Simulation summary

amorphous Ga-Zn oxide (Ga:Zn = 1:2), Ga atom (with a share of the trapped electrons; neighbours O at 1.90, 1.96 and 1.97 Å; nearest metal Zn at 2.38 Å; 2.71 Å from the defect) at an O vacancy holding one H (charge -1; as H on metal; the missing O was bonded to 1 Ga and 2 Zn; nearest metals Zn at 1.3 Å, Zn at 2.0 Å, Ga at 2.7 Å, Ga at 3.2 Å and Ga at 3.4 Å) by r²SCAN (remark: a learned potential made the glass; metals trap two of the electrons, and in HSE06 such forms are almost never as stable as charge +1) => additional s electron count in the atom's sphere compared with its defect-free value 0.13
amorphous oxide with a metal composition of In:Ga:Zn = 4:1:1, In atom (with a share of the trapped electrons; neighbours O at 2.12, 2.32, 2.41, 2.41, 2.53 and 2.64 Å; nearest metal In at 2.87 Å; 2.83 Å from the defect) at interstitial H (charge -1; as a hydroxyl; nearest metals In at 2.5 Å, In at 2.5 Å, Zn at 2.5 Å, In at 2.8 Å and In at 3.0 Å) by r²SCAN (remark: a learned potential made the glass; metals trap two of the electrons, and in HSE06 such forms are almost never as stable as charge +1; includes a lasting rearrangement of the glass) => additional s electron count in the atom's sphere compared with its defect-free value 0.12
a-Ga₂O₃, Ga atom (with a share of the trapped electrons; neighbours O at 1.85, 1.89 and 1.97 Å; nearest metal Ga at 2.44 Å; 5.19 Å from the defect) at interstitial H (charge -1; as a hydroxyl; nearest metals Ga at 2.4 Å, Ga at 2.5 Å, Ga at 2.6 Å, Ga at 2.6 Å and Ga at 2.9 Å) by r²SCAN (remark: a learned potential made the glass; metals trap two of the electrons; includes a lasting rearrangement of the glass) => additional s electron count in the atom's sphere compared with its defect-free value 0.10
amorphous Ga-Zn-O with Ga:Zn = 2:1, Zn atom (with a share of the trapped electrons; neighbours O at 2.00, 2.01 and 2.08 Å; nearest metal Zn at 2.39 Å; 2.55 Å from the defect) at interstitial H (charge -1; as a hydroxyl; nearest metals Ga at 2.4 Å, Zn at 2.5 Å, Zn at 3.1 Å, Ga at 3.1 Å and Zn at 3.2 Å) by r²SCAN (remark: a learned potential made the glass; it may ionize in a larger cell; metals trap two of the electrons) => additional s electron count in the atom's sphere compared with its defect-free value 0.10
amorphous In-Ga oxide (In:Ga = 1:5), Ga atom (with a share of the trapped electrons; neighbours O at 1.94, 1.98, 2.04 and 2.10 Å; nearest metal Ga at 2.55 Å; 1.72 Å from the defect) at an O vacancy (charge 0; the missing O was bonded to 3 Ga; nearest metals Ga at 1.4 Å, Ga at 1.7 Å, Ga at 2.8 Å, Ga at 3.1 Å and Ga at 3.3 Å) by r²SCAN (remark: a learned potential made the glass; includes a lasting rearrangement of the glass) => additional s electron count in the atom's sphere compared with its defect-free value 0.10
amorphous In-Zn oxide (In:Zn = 1:3), Zn atom (with a share of the trapped electrons; neighbours O at 1.97, 2.00 and 2.09 Å; nearest metal Zn at 2.57 Å; 1.78 Å from the defect) at an O vacancy (charge 0; the missing O was bonded to 1 In and 3 Zn; nearest metals Zn at 1.6 Å, Zn at 1.8 Å, Zn at 1.8 Å, In at 2.6 Å and Zn at 3.1 Å) by r²SCAN (remark: a learned potential made the glass) => additional s electron count in the atom's sphere compared with its defect-free value 0.05
amorphous oxide with a metal composition of In:Ga:Zn = 3:1:1, In atom (with a share of the trapped electrons; neighbours O at 2.08, 2.11 and 2.14 Å; nearest metal In at 2.76 Å; 1.56 Å from the defect) at an O vacancy with one H 3.6 Å away (charge -1; as H on metal; the missing O was bonded to 2 In and 1 Zn; the metals nearest to the vacant site are In at 1.6 Å, In at 2.1 Å, In at 2.2 Å, Zn at 2.6 Å and Zn at 3.1 Å) by r²SCAN (remark: a learned potential made the glass; it may ionize in a larger cell; metals trap two of the electrons, and in HSE06 such forms are almost never as stable as charge +1) => additional s electron count in the atom's sphere compared with its defect-free value 0.16